Task: estimate the DFT-r2SCAN result for RbSbO2(001) surface in C2/c (film 7.0 angstroms in thickness).
Answer: ionization energy 4.52 eV

Q: What does DFT-r2SCAN give for v_Mo× (site 1 of 2) in Ta3Nb2Mo2P7 in P3m1 (periodic cell with 42 atoms)?
A: The density of states within about 0.4 eV of the Fermi level is 0.327 states/eV per atom.

Q: What does DFT-r2SCAN give for Ga4AlPSb4 in Imm2?
A: The theoretical smallest direct gap is 0.486 eV.

Q: What does DFT-HSE06 give for v_Sb× (3-fold site) in a sheet of ScBiSb2Se6 (periodic cell with 20 atoms)?
A: The theoretical widest gap near the Fermi level is 1.151 eV and the theoretical gap between filled and empty levels is 0.000 eV.

Q: What does optB88-vdW give for BaIrPtGa2(100) surface in P4/nmm (film 6.6 angstroms in thickness)?
A: The work function is 3.33 eV.

Task: estimate the DFT-PBEsol result for I_Se in Y5SnSe4 in I4/m (1 out of 12).
Answer: substitution energy 1.92 eV

Task: estimate the DFT-HSE06 result for RbSb2 in C2/m.
Answer: theoretical smallest direct gap 1.259 eV

Task: estimate the vdW-DF2 result for YFBr2 in Immm.
Answer: theoretical smallest direct gap 3.719 eV

Q: What does DFT-r2SCAN give for v_Na× (site 2 of 2) in NaO in P63/mmc (periodic cell with 32 atoms)?
A: The mean outward shift of the defect site's first shell of neighbours is 0.031 Å and the largest shift of a host atom is 0.128 Å.

Q: What does DFT (LDA) give for AgSbSe3(100) surface in C2/m (film 20.4 angstroms in thickness)?
A: The work function is 5.51 eV.

Task: estimate the SG4 result for BaMg4Pd in Pmma.
Answer: density of states within about 0.4 eV of the Fermi level 0.606 states/eV per atom

Task: estimate the DFT-r2SCAN result for a neutral Nb-on-Rh antisite in NbRhP in Pnma (24-atom cell, from the pure elements).
Answer: defect formation energy 0.82 eV

Q: What does DFT-r2SCAN give for AlBN2(100) surface in P-4m2 (film 9.8 angstroms in thickness)?
A: The theoretical band gap is 2.75 eV.

Q: What does N12 give for a nanosheet of UNI (remark: doubtful)?
A: The work function is 3.87 eV.

Q: What does PET-OMat-S (machine-learned potential) give for v_Cu× (next to 10 Cu and 2 Si) in Cu7Si in Fm-3m (Si-rich case, periodic cell with 32 atoms)?
A: The defect formation energy is 0.78 eV.

Q: What does r²SCAN0 give for v_Te× (site 4 of 7) in Zn8SeTe7 in P3m1 (periodic cell with 48 atoms)?
A: The theoretical widest gap near the Fermi level is 2.416 eV and the theoretical gap between filled and empty levels is 2.416 eV.

Task: estimate the DFT-PBEsol result for MnFe2Ni(11-20) surface in R-3m (film 3.6 angstroms in thickness) (remark: doubtful).
Answer: surface energy 2.94 J/m2

Task: estimate the PBEsol+DMFT result for FeCo2Ni(110) surface in P4mm (film 3.5 angstroms in thickness).
Answer: largest lasting moment of a d shell in the paramagnet 2.646 μB and largest instantaneous moment of a d shell 2.827 μB

Q: What does DFT-r2SCAN give for full-Heusler NbNi2Sn?
A: The density of states within about 0.2 eV of the Fermi level is 0.510 states/eV per atom and the mean Fermi velocity is 4.175 10⁵ m/s.

Task: estimate the r²SCAN+rVV10 result for W2MoN3(11-20) surface in P-6m2 (film 7.1 angstroms in thickness).
Answer: theoretical band gap 0.00 eV

Task: estimate the DFT-HSE06 result for MnAuAg(110) surface in I4mm (film 4.7 angstroms in thickness).
Answer: theoretical band gap 0.00 eV

Q: What does DFT-HSE06 give for WB4 in P63/mmc?
A: The density of states within about 0.4 eV of the Fermi level is 0.083 states/eV per atom.

Q: What does PET-OMAD-S (machine-learned potential) give for TiAuAl in F-43m?
A: The lowest optical phonon at the zone centre (negative if imaginary) is 227.5 cm⁻¹.

Q: What does DFT-HSE06 give for MnPd4(001) surface in I4/m (film 3.9 angstroms in thickness) (remark: not the ground state)?
A: The work function is 4.66 eV.

Task: estimate the DFT-PBEsol result for Nb4CrN5(001) surface in I4/m (film 6.5 angstroms in thickness).
Answer: theoretical band gap 0.00 eV

Q: What does DFT-r2SCAN give for orthorhombic NiGe(001) surface (film 11.5 angstroms in thickness)?
A: The mean distance to the nearest neighbour is 2.334 Å, the distance between the film's outermost nuclei is 10.48 Å and the shortest distance between two atoms is 2.310 Å.

Task: estimate the AM05 result for CaY2Cu6(10-10) surface in P6/mmm (film 18.8 angstroms in thickness).
Answer: theoretical band gap 0.00 eV

Task: estimate the DFT-PBEsol result for Y2CoNi4Ge3 in P-4m2 (remark: doubtful: it relaxed to a cell whose proportions differ from the given one's by over 8%).
Answer: density of states within about 0.4 eV of the Fermi level 0.816 states/eV per atom, spin polarisation near the Fermi level -20.06 % and largest spin moment on one atom 1.590 μB

Task: estimate the DFT-PBEsol result for Cd2HgS2Se in Cmc21.
Answer: mean electron mass 0.05 m_e

Task: estimate the DFT-r2SCAN result for Pb_Ga (site 2 of 3) in Y2PdAu3Ga4 in C222 (1 out of 12).
Answer: lattice constant a 6.004 Å, lattice constant b 6.009 Å, lattice constant c 10.92 Å, mean distance from the doped site to its 4 nearest neighbours 2.829 Å and change in volume per atom 2.464 %

Task: estimate the DFT-HSE06 result for ScTi3(001) surface in Pmmn (film 20.9 angstroms in thickness).
Answer: density of states within about 0.2 eV of the Fermi level 0.755 states/eV per atom

Task: estimate the rigid-ion Morse (force field) result for SrFe2ZrO6(110) surface in Pmn21 (film 8.8 angstroms in thickness) (remark: not the ground state).
Answer: surface energy 2.87 J/m2